Computed values

Formula	Symmetry	System	Method	Remark	Result
BaLaNi2As2	P-3m1	-	GGA-PBEsol	-	bulk modulus 85 GPa
RbCl₂F	P4/mmm, no. 123	+1% [100] uniaxial strain, lateral dimensions fixed	GGA-PBEsol	-	lowest optical phonon at the zone centre (negative if imaginary) 48.60 cm⁻¹
Sc₂AlN₃	C2/m, no. 12	-	r²SCAN	-	lowest optical phonon at the zone centre (negative if imaginary) 88.66 cm⁻¹
HfTaN	Pmn2₁, no. 31	-	DFT-LDA	doubtful: it includes the strain energy of another functional's geometry	formation energy -1.4 eV/atom
MgGaAlO₄	R3m, no. 160	-	GGA-PBEsol	-	volume 10 Å³/atom
Ge3SiO8	Pmmm	-	HSE	-	calculated band gap 4.4 eV
Cr₇Ge	Pm3̄, no. 200	under biaxial strain of +1% in the (001) plane	HISS	-	calculated band gap 0.0 eV
MnFe2Sn3	Cmmm	-	r²SCAN	-	lattice constant a 5.331 Å; lattice constant b 9.344 Å; lattice constant c 4.524 Å; density 7.705 g/cm³; mean distance to the nearest neighbour 2.688 Å; mean distance from Sn to its 6 nearest neighbours 2.721 Å
ScAgCuAl	F-43m	-	GGA-PBEsol	-	bulk modulus 113 GPa
RbTaF₆	Fm3̄m, no. 225	-	evGW0@r2SCAN	-	calculated smallest direct gap 11.97 eV
9R-BaRuO₃	-	uniaxial strain ε = +0.8% along [0001]	HSE	-	density of states within about 0.4 eV of the Fermi level 0.359 states/eV per atom; energy relative to the unstrained cell 0.657 meV/atom; uniaxial stress, positive in tension 1.900 GPa
Cu2SiS3	Cmc21	-	r²SCAN	-	formation energy -0.6 eV/atom
HfPdZn₂	F4̄3m, no. 216	-	r²SCAN	-	lattice constant a 6.320 Å; density 10.94 g/cm³; mean distance to the nearest neighbour 2.737 Å
Ti₆TaAlC₄	P6̄m2, no. 187	-	DFT-LDA	-	density of states within about 0.4 eV of the Fermi level 0.486 states/eV per atom
Ti₂CrFe	Fm3̄m, no. 225	-	MACE-MPA-0 (machine-learned potential)	-	shear modulus (Hill average) 81.88 GPa; Young's modulus (Hill average) 214.7 GPa; elastic constant C11 348.7 GPa; elastic constant C12 109.8 GPa; elastic constant C44 63.33 GPa; Poisson's ratio (Hill average) 0.311
GeSi₄C₅	I4̄m2, no. 119	-	GFN1-xTB (tight binding)	-	lowest optical phonon at the zone centre (negative if imaginary) 162.3 cm⁻¹
LaSi2	P63mc	-	optB88-vdW	-	density of states within about 0.2 eV of the Fermi level 0.592 states/eV per atom
BaPd₂Ge	R3̄m, no. 166	-	SevenNet-l3i5 (machine-learned potential)	-	elastic constant C44 12.10 GPa; Poisson's ratio (Hill average) 0.374; longitudinal speed of sound in a polycrystal 3.615 km/s; transverse speed of sound in a polycrystal 1.621 km/s; elastic Debye temperature 187.6 K
Mo₂IrRh	Pmm2, no. 25	-	GGA-PBEsol	-	formation energy -0.3 eV/atom
LaPbO	P4/nmm, no. 129	-	HSE	-	highest zone-centre vibration of the computed cell 500.3 cm⁻¹
Ru₃As₇P₅	P1, no. 1	-	GGA-PBEsol	-	shear modulus (Hill average) 86.82 GPa; Young's modulus (Hill average) 214.5 GPa; highest zone-centre vibration of the computed cell 423.6 cm⁻¹; energy of mixing from RuP4 and RuAs4 in the P-1 structure 32.86 meV/atom; Poisson's ratio (Hill average) 0.235; longitudinal speed of sound in a polycrystal 6.318 km/s
ScZrRhCu	F4̄3m, no. 216	under 3 GPa	PET-OMAD-S (machine-learned potential)	-	lowest optical phonon at the zone centre (negative if imaginary) 83.55 cm⁻¹
In₃Al₂NP₄	Imm2, no. 44	-	r²SCAN	-	formation energy -0.5 eV/atom
In4Sb3Se	I-42m	-	GGA-PBEsol	-	elastic constant C33 48.77 GPa; elastic constant C44 12.57 GPa; Poisson's ratio (Hill average) 0.377; longitudinal speed of sound in a polycrystal 3.136 km/s; transverse speed of sound in a polycrystal 1.393 km/s; elastic Debye temperature 143.9 K